Calculated properties

compound; space group; case; theory; remark; calculated band gap [eV]; observed
InGaSSe; Pmn21; (110) surface, 11.8 Å film; LDA; doubtful: the cells may differ in a second way, such as a distortion that only some of them made, so their differences needn't come from the stated change; 1.5; -
BaZnO2; Cmcm; -; DD-r2SCANH; -; 4.9; -
Sc2ZrO; P63/mmc; (11-20) surface, 6.3 Å film; HISS; -; 0.0; -
(11-20)-oriented Sc4PtNi2Au surface; R-3m; d_slab = 6.8 Å; HSE06; -; 0.0; -
La8Ir3; R-3; -; r2SCAN; -; 0.0; -
Si2Te3; P-31m; freestanding sheet, 3 layers thick; MS-PBEl; -; 0.0; bulk Si2Te3 (hexagonal, P-31c): band gap = 1.89 eV
Y2NiF8; C2/m; -; HSE06; doubtful: two programs disagree under PBEsol; 6.3; -
(010)-oriented Zr2Ru3PdSi3 surface; Amm2; d_slab = 16.3 Å; HSE06; -; 0.0; -
BiInTe3; P2_1/m; freestanding sheet, 1 ML; HSE06+D3; -; 1.1; -
AlVO4; C2/m; (001) surface, 12.1 Å film; HSE06; -; 3.5; -
Sn2Pt2SSe7; Cm; freestanding sheet, 1 ML; TASK; -; 1.4; -
ScIrCoSn; F-43m; -; mTASK; -; 0.0; -
InGa5Te3Se3; Cm; -; HSE06+D3; -; 1.8; -
(100)-oriented Mg2Pd5Al surface; Pbam; d_slab = 13.5 Å; optB88-vdW; -; 0.0; -
Ta2Nb3Ni; R-3m; -; BEEF-vdW; -; 0.0; -
(100)-oriented AuCu2NiSn2 surface; C2/m; d_slab = 6.5 Å; PBEsol; -; 0.0; -